First-principles data

gaseous VO(NEtMe)3 | PBE0-D3(BJ) | V-O bond distance, center to ligand: 1.569 angstrom | V-N bond distance, center to ligand: 1.847 angstrom | partial charge on the central V from IAO population analysis: 1.32 e | net Bader charge on the V center: 2.10 e
gaseous VO2Br⁻, doublet, anion of: bromodioxovanadium | ωB97X-D3(BJ) | distance from central V to ligand O: 1.622 angstrom | V–Br interatomic distance: 2.449 angstrom | ∠Br–V–O: 121 degrees | bond angle ∠(O–V–O): 118 degrees